Simulation summary

[r²SCAN] PtRu5Y6 (Immm): width of hyperbolic range = 0.00 eV, mean interband ε2 from 800 to 2500 nm = 20
[r²SCAN] Sr2Zn3 (Cmce): width of hyperbolic range = 0.00 eV, mean interband ε2 from 800 to 2500 nm = 42
[r²SCAN] Cu2In9Sr3 (Immm): width of hyperbolic range = 0.00 eV, mean interband ε2 from 800 to 2500 nm = 43
[r²SCAN] PtRhY2 (Pmc21): width of hyperbolic range = 0.00 eV, mean interband ε2 from 800 to 2500 nm = 34
[r²SCAN] Au2LiZn2 (C2/m): width of hyperbolic range = 0.00 eV, mean interband ε2 from 800 to 2500 nm = 32
[r²SCAN] Ti4VAu3 (P4/mmm): width of hyperbolic range = 0.00 eV, mean interband ε2 from 800 to 2500 nm = 41
[r²SCAN] Au4BiInSn2 (I4/mmm): width of hyperbolic range = 0.00 eV, mean interband ε2 from 800 to 2500 nm = 47
[r²SCAN] Au2FeZr6 (P-62m): width of hyperbolic range = 0.00 eV, mean interband ε2 from 800 to 2500 nm = 51